crystal	space group	system	theory	remark	result
ZnHgCdSe$_{3}$	C222, orthorhombic	-	Stillinger-Weber (force field)	-	V/N 26.1 A^3/atom
NaMoO2	R-3m	-	TPSS	-	DOS within ~0.2 eV of E$_{F}$ 0.271 states/eV per atom; ⟨v$_{F}$⟩ 6.251 10⁵ m/s
B1 hafnium nitride	-	-	PBE	without LO-TO splitting	highest Γ-point phonon frequency 490 cm^-1
CsCl-type PdMn	-	-	WC	not the ground state; doubtful	⟨v$_{F}$⟩ 5.016 10⁵ m/s
HfTiGe$_{2}$	Cmmm, orthorhombic	under 5 GPa pressure	PBE	-	V/N 16.9 A^3/atom
Co$_{6}$WTi	P4/mmm, tetragonal	+1.5% (001) biaxial strain	EAM (force field)	-	V/N 12.5 A^3/atom
HgPbO$_{2}$	Pmma, orthorhombic	-	r²SCAN+rVV10	doubtful: it includes the strain energy of another functional's geometry	formation energy -0.76 eV per atom
Ir$_{2}$WNbO$_{8}$	Pm, monoclinic	-	PBEsol	-	V/N 11.1 A^3/atom
cubic perovskite barium titanate	-	biaxially strained by +1.5% in the (001) plane, cell otherwise fixed	PBEsol	-	mean nearest-neighbor separation 2.172 angstrom; d$_{min}$(Ti–first shell) 1.991 angstrom; largest Ti–ligand distance in the first coordination shell 2.021 angstrom
LiNbO3-type manganese titanate	-	under 2 GPa pressure	PBEsol	doubtful	m$_{e}$* 2.29 m₀
PbSiP$_{2}$	P3m1, trigonal	under 4 GPa pressure	CHGNet 0.3.0+D3(BJ) (machine-learned potential)	doubtful: it relaxed to a cell whose proportions differ from the given one's by over 8%; without LO-TO splitting	highest Γ-point phonon frequency 418 cm^-1
TiPdSi$_{2}$	Pmn2$_{1}$, orthorhombic	lattice fixed to that of PdNiSi$_{2}$	PBEsol	-	mean nearest-neighbor separation 2.412 angstrom; mean distance between the titanium site and the 10 closest atoms 2.582 angstrom
Hg$_{8}$STe$_{7}$	Pmmm, orthorhombic	lattice fixed to that of Sn$_{8}$STe$_{7}$	PBEsol	-	mean nearest-neighbor separation 2.954 angstrom; mean distance between the mercury site and the 6 closest atoms 3.112 angstrom
ZnCdCu$_{2}$O$_{4}$	P4/mmm, tetragonal	-	PBEsol	without LO-TO splitting	highest Γ-point phonon frequency 564 cm^-1
cadmium fluoride (CdF$_{2}$)	-	sheet, +3% in-plane biaxial strain	LDA	-	E(ε) − E(0) 10.39 meV/atom; average in-plane stress σ$_{2D}$ (+ tensile, − compressive) 1.842 N/m
AlGa$_{2}$As$_{3}$	I$\bar{4}$m2, tetragonal	-	PBEsol	-	G$_{H}$ 41.82 GPa; aggregate Young's modulus Y (VRH) 104.7 GPa; C$_{11}$ 133.8 GPa; C$_{12}$ 26.06 GPa; C$_{13}$ 51.01 GPa